Calculated properties

Formula	Symmetry	Method	Remark	Enthalpy of mixing ΔH_mix from the Immm end members TaAsSe and NbAsSe [meV/atom]
TaNb3As4Se4	C2, No. 5	DFT-PBEsol	doubtful: the cell and its end members may not have kept one structure	-1.286